Simulation summary

DFT (r2SCAN) run on V3Mo in Fm-3m, (110) surface, 8.5 Å film finished: density of states within about 0.2 eV of the Fermi level = 1.163 states/eV per atom
DFT (r2SCAN) run on intermetallic CaPd₄Bi₂ (100) surface in P4₂/mnm, no. 136, d_slab = 8.0 Å finished: density of states within about 0.2 eV of the Fermi level = 0.475 states/eV per atom
DFT-PBEsol run on Pt5Ag in Cmmm finished: density of states within about 0.2 eV of the Fermi level = 1.141 states/eV per atom, shear modulus (Hill average) = 75.47 GPa, Young's modulus (Hill average) = 206.1 GPa, Poisson's ratio (Hill average) = 0.365, longitudinal speed of sound in a polycrystal = 4.248 km/s, transverse speed of sound in a polycrystal = 1.957 km/s
DFT (r2SCAN) run on Y3GeTe2 in P-3m1, (11-20) surface, 8.5 Å film finished: density of states within about 0.2 eV of the Fermi level = 0.487 states/eV per atom
DFT (r2SCAN) run on Rh5Cu in C2/m, (110) surface, 10.2 Å film finished: density of states within about 0.2 eV of the Fermi level = 1.604 states/eV per atom
vdW-DF2 run on Sc₃Cu₄Si₂ (scandium copper silicide) in P6̄2m, no. 189, (101̄0) slab, d_slab = 11.0 Å finished: density of states within about 0.2 eV of the Fermi level = 0.600 states/eV per atom
BEEF-vdW run on Zr₃C₂O (010) surface in C2/m, no. 12, d_slab = 14.7 Å finished: density of states within about 0.2 eV of the Fermi level = 0.358 states/eV per atom
DFT (r2SCAN) run on intermetallic Au₆Cu₇ (101̄1) surface in R3̄m, no. 166, d_slab = 4.2 Å (remark: doubtful) finished: density of states within about 0.2 eV of the Fermi level = 0.301 states/eV per atom
DFT (r2SCAN) run on intermetallic Mg₄PdZn₂, slab model of the (0001) surface, film thickness ~7 Å, plane indexed on the ordered lattice, Li replacing the outermost Mg atoms finished: density of states within about 0.2 eV of the Fermi level = 0.455 states/eV per atom
MGGAC run on intermetallic Au₅Ag₂Al (100) surface in Pbam, no. 55, d_slab = 5.6 Å finished: density of states within about 0.2 eV of the Fermi level = 0.361 states/eV per atom
HISS run on Ti3Ta2Ru4Co in P4mm, (110) surface, 6.4 Å film finished: density of states within about 0.2 eV of the Fermi level = 0.517 states/eV per atom
DFT (LDA) run on Y₂SbTe (110) surface in P4/mmm, no. 123, d_slab = 12.2 Å (remark: doubtful) finished: density of states within about 0.2 eV of the Fermi level = 0.350 states/eV per atom
DFT (r2SCAN) run on intermetallic La₆AgIn₅, slab model of the (010) surface, around 8 Å thick, {110} surface in the parent cubic setting, substitutional Al on the outermost In sites finished: density of states within about 0.2 eV of the Fermi level = 0.962 states/eV per atom
hybrid DFT (HSE06) run on Ti4TaRu in C2/m, (010) surface, 4.5 Å film finished: density of states within about 0.2 eV of the Fermi level = 0.999 states/eV per atom
DFT-PBEsol run on intermetallic ZrPd₅Zn₄ (110) surface in P4/mmm, no. 123, d_slab = 8.5 Å (remark: doubtful) finished: density of states within about 0.2 eV of the Fermi level = 0.516 states/eV per atom
WC run on CoNi2Cu in I4/mmm finished: density of states within about 0.2 eV of the Fermi level = 1.116 states/eV per atom, mean Fermi velocity = 2.581 10⁵ m/s, spin polarisation near the Fermi level = -69.73 %, largest spin moment on one atom = 1.680 μB
r2SCAN+SOC run on intermetallic MgYAu₂ (101̄0) surface in P6₃/mmc, no. 194, d_slab = 8.0 Å (remark: doubtful) finished: density of states within about 0.2 eV of the Fermi level = 0.649 states/eV per atom
r2SCAN+SOC run on LuPtSn in P-62m finished: density of states within about 0.2 eV of the Fermi level = 0.293 states/eV per atom
SOGGA run on MoNiSi (molybdenum nickel silicide) in Pnma, no. 62, (100) slab, d_slab = 11.9 Å finished: density of states within about 0.2 eV of the Fermi level = 0.674 states/eV per atom
vdW-DF2 run on intermetallic IrCu₈ (100) surface in I4/mmm, no. 139, d_slab = 7.6 Å finished: density of states within about 0.2 eV of the Fermi level = 0.469 states/eV per atom
DFT (r2SCAN) run on NbSnSe4 in C2/m, sheet, 2 layers finished: density of states within about 0.2 eV of the Fermi level = 0.431 states/eV per atom
DFT (r2SCAN) run on intermetallic TiIrAl₂, slab model of the (100) surface, approximately 8 Å thick, with Si on the outermost Al sites finished: density of states within about 0.2 eV of the Fermi level = 0.603 states/eV per atom
DFT (LDA) run on VSn2Se6 in R-3, sheet, 1 layer (remark: not the ground state; doubtful) finished: density of states within about 0.2 eV of the Fermi level = 0.503 states/eV per atom
DFT-PBEsol run on Bi₃Sb₂Te₂ (100) surface in C2/m, no. 12, d_slab = 14.4 Å finished: density of states within about 0.2 eV of the Fermi level = 0.345 states/eV per atom